First-principles data

LAK predicts that fcc cesium (r2SCAN-relaxed structure) has a G/A (ballistic) across (001) of 0.236 ×10¹⁵ S/m², a G/A (ballistic) across (110) of 0.241 ×10¹⁵ S/m² and a G/A (ballistic) across (111) of 0.234 ×10¹⁵ S/m².
r2SCAN predicts that tetragonal YCo$_2$Si$_2$ (space group I4/mmm, tetragonal) (remark: not checked against measurements) has a G/A (ballistic) across (001) of 0.593 ×10¹⁵ S/m², a G/A (ballistic) across (100) of 0.437 ×10¹⁵ S/m², a G/A (ballistic) across (110) of 0.426 ×10¹⁵ S/m², a G/A (ballistic) across (101) of 0.470 ×10¹⁵ S/m², a G/A (ballistic) across (111) of 0.451 ×10¹⁵ S/m² and a ⟨G/A⟩ in the ballistic limit, averaged over all plane normals of 0.502 ×10¹⁵ S/m².